We ran GGA-PBE on HfRhGe (P-62m) (+1% uniaxial strain along [0001]) and found that its electronic DOS in a window of about ±0.2 eV centered on the Fermi energy is 0.652 states/eV per atom, its strain energy Es is 0.689 meV atom⁻¹ and its axial stress under uniaxial loading (tensile positive) is 1.209 GPa.